Compound & Space group & System & Method & Result \\
\hline
CoPtAl$_6$ & P$\bar{6}$m2 & - & RPBE & electronic DOS in a window of about ±0.2 eV centered on the Fermi energy 0.388 states/eV per atom \\
HfNbSe$_4$ & C2/m & - & optB86b-vdW & electronic DOS in a window of about ±0.2 eV centered on the Fermi energy 0.425 states/eV per atom \\
HfMoCSi & R3m & - & PBEsol & electronic DOS in a window of about ±0.2 eV centered on the Fermi energy 0.436 states/eV per atom; mean carrier speed at the Fermi energy 3.672 10⁵ m/s \\
AuCu3-type LuGa$_3$ & - & +3% [111] uniaxial strain & BLYP & electronic DOS in a window of about ±0.2 eV centered on the Fermi energy 0.386 states/eV per atom; mean carrier speed at the Fermi energy 7.649 10⁵ m/s; energy relative to the unstrained structure 3.930 meV/atom; uniaxial stress (+ tensile, − compressive) 1.397 GPa \\